Calculated properties

| compound | system | functional | remark | E$_{TS}$(covered) − E$_{TS}$(clean), both relative to the gas phase [eV] |
|---|---|---|---|---|
| reaction Rh(acac)3* → Rh(CH3C(O)CHC(CH2)O)(acac)2* + H* on Rh(111) precovered with 7.6 H per nm² | 1.57 nm² cell, acac: acetylacetonate | RPBE//rev-vdW-DF2 | - | 0.58 |
| reaction Cu(acac)2* → Cu(CH3C(O)CHC(CH2)O)(acac)* + H* on Al-terminated θ-CuAl2(001) precovered with 5.5 C2H5 per nm² | 1.83 nm² cell, acac: acetylacetonate | rev-vdW-DF2 | this method missed its lab check on clean surfaces' barriers; the surface itself rearranges; the layer rearranges into a higher form than its reference, and a lower one may exist; it binds differently on the clean surface | 3.83 |
| SiH$_2$Cl$_2$* dissociation to SiH$_2$Cl* and Cl* on N(CH$_3$)$_2$-precovered (3.7 nm⁻²), Si-terminated C54-TiSi$_2$(111) | lateral cell area: 1.36 nm² | rev-vdW-DF2 | this method missed its lab check on clean surfaces' barriers; the layer rearranges into a higher form than its reference, and a lower one may exist; it binds differently on the clean surface; the clean surface's value is doubtful | 0.98 |
| bond cleavage in H$_2$O* to yield OH* and H* on Ru(10$\bar{1}$5) with an acetylacetonate adlayer of 1.8 ligands nm⁻² | 1.69 nm² cell, acac: acetylacetonate | r²SCAN+rVV10//rev-vdW-DF2 | the same calculation in rev-vdW-DF2 missed its lab check on clean surfaces' barriers; the barrier may be far too high, as the path may not begin at the reactant's lowest pose; the clean surface's cell may differ in width | 0.34 |
| dissociation of adsorbed Ir(C$_2$H$_4$) into adsorbed Ir and adsorbed C$_2$H$_4$ on the Ir(111) surface at an initial iodine coverage of 3.9 atoms/nm² | lateral cell area: 1.03 nm² | r²SCAN+rVV10//rev-vdW-DF2 | the same calculation in rev-vdW-DF2 missed its lab check on clean surfaces' barriers; the clean surface was searched harder than the layer; DFT didn't follow the whole path | 0.29 |
| dissociation of adsorbed MoCl$_5$ into adsorbed MoCl$_4$ and Cl on H-precovered Mo(110) (5.3 H atoms per nm²) | lateral cell area: 1.12 nm² | RPBE//rev-vdW-DF2 | the clean surface's value is doubtful; further bonds break past the saddle; the top lies below the separated reactants or products | 0.02 |
| reaction Ni(CO)4* → Ni(CO)3* + CO* on Al/Ni-terminated NiAl(110) precovered with 4.3 C2H5 per nm² | lateral cell area: 0.94 nm² | rev-vdW-DF2 | this method missed its lab check on clean surfaces' barriers; the layer rearranges into a higher form than its reference, and a lower one may exist; it binds differently on the clean surface | 0.78 |
| the reaction Co(CO)3(NO)* → Co(CO)3* + NO* on Si-terminated CoSi2(111) precovered with 2.7 O per nm² | 1.12 nm² cell | optB88-vdW//rev-vdW-DF2 | the same calculation in rev-vdW-DF2 missed its lab check on clean surfaces' barriers; the surface itself rearranges; the clean surface's value is doubtful; DFT didn't follow the whole path | 0.10 |
| reaction Si2H6* + I* → SiH3SiH2* + HI* on Si-terminated TaSi2(10-12) precovered with 6.5 I per nm² | lateral cell area: 1.53 nm² | optB88-vdW//rev-vdW-DF2 | the same calculation in rev-vdW-DF2 missed its lab check on clean surfaces' barriers; the barrier may be too high, as the path starts above the reactants' lowest state; the surface itself rearranges; the layer rearranges into a higher form than its reference, and a lower one may exist; the search may have missed a lower arrangement of the layer; the clean surface was searched harder than the layer; only an estimate, as no saddle converged; it binds differently on the clean surface | 3.91 |
| reaction Si2H6* → 2 SiH3* on Ni/Si-terminated NiSi(111) precovered with 2.6 Si per nm² | lateral cell area: 1.16 nm² | RPBE//rev-vdW-DF2 | it binds differently on the clean surface | 0.29 |
| I loss from SiI$_4$* to form SiI$_3$* and I* on the Si-terminated (112) facet of tetragonal-phase MoSi$_2$ already carrying 7.3 Si adatoms per nm² | lateral cell area: 1.24 nm² | RPBE//rev-vdW-DF2 | the search may have missed a lower arrangement of the layer; the clean surface was searched harder than the layer; it binds differently on the clean surface; the clean surface's value is doubtful | 1.05 |
| reaction Ru(acac)2(CO)2* → Ru(acac)2(CO)* + CO* on Al-terminated RuAl(100) precovered with 1.9 acac per nm² | 1.61 nm² cell, acac: acetylacetonate | rev-vdW-DF2 | this method missed its lab check on clean surfaces' barriers; the barrier may be too high, as the path starts above the reactants' lowest state; the saddle has no imaginary mode on a rigid slab; the clean surface was searched harder than the layer; it binds differently on the clean surface | 0.41 |